Calculated properties

Within DD-PBE0 on HSE06 geometries, the Si_N-Ti_Si complex in β-trisilicon tetranitride (P6₃/m) (charge state 0, total spin 1/2, N site with CN = 3 (avg. N–Si 1.73 Å), point group ≈ Cs) is found to have a spin population summed over all N atoms of 0.08 electrons, a spin population summed over all Si atoms of 0.05 electrons and a spin population summed over all Ti atoms of 0.87 electrons. Within r2SCAN on HSE06 geometries, the N_O-Y_Zr complex in zircon-type ZrSiO₄ (charge state 0, S = 1, approximately Cs symmetry) is found to have a spin population summed over all N atoms of 1.64 electrons, a spin population summed over all O atoms of 0.38 electrons, a spin population summed over all Si atoms of -0.01 electrons, a spin population summed over all Y atoms of 0.01 electrons and a spin population summed over all Zr atoms of -0.02 electrons.